Calculated properties

Calculations on a neutral vacant aluminum site (site 1 of 5) in Al5InSb6 (space group P3m1, No. 156) (relative to the pure elements, supercell of 48 atoms) with PET-OMat-S (machine-learned potential) yield an energy of formation of 2.18 eV.

Calculations on Ti3IrCo2 (space group P-3m1) with DFT-PBEsol yield a bulk modulus of 198 GPa.

Calculations on Al2Ir (001) (space group Cmcm, No. 63) (12.4 Å thin film) with DFT-r2SCAN yield an average nearest-neighbour interatomic distance of 2.472 angstrom, a separation of the film's two opposite outermost atomic planes of 10.25 angstrom and a shortest interatomic distance of 2.386 angstrom.

Calculations on AlMoWTi (110) (space group F-43m, No. 216) (8.8 Å thin film) with DFT-r2SCAN yield an average nearest-neighbour interatomic distance of 2.631 angstrom, a separation of the film's two opposite outermost atomic planes of 6.912 angstrom and a shortest interatomic distance of 2.544 angstrom.